DFT results

Ba2YMgTe5 (Cmc21) | r2SCAN+rVV10 | Ba 5d PDOS at E_F (states/eV/Ba atom) 0.098 | Y 4d PDOS at E_F (states/eV/Y atom) 0.093 | Te 5s PDOS at E_F (states/eV/Te atom) 0.005 | Te 5p PDOS at E_F (states/eV/Te atom) 1.00